Computed values

DFT-PBEsol run on ordered Hf0.5Zr0.5Nb2Al4 (#123) finished: formation energy per atom = -0.38 eV atom⁻¹
MACE-MPA-0 (machine-learned potential) run on Ti4AlCNO (Imm2) finished: formation energy per atom = -1.50 eV atom⁻¹
SOGGA run on Tl2Cu2SnSe4 (#42) (remark: doubtful: it includes the strain energy of another functional's geometry) finished: formation energy per atom = -0.24 eV atom⁻¹
PBEsol+D3(BJ) run on ordered Ba2CdAs1.5P0.5 (#8) (remark: doubtful: it includes the strain energy of another functional's geometry) finished: formation energy per atom = -0.97 eV atom⁻¹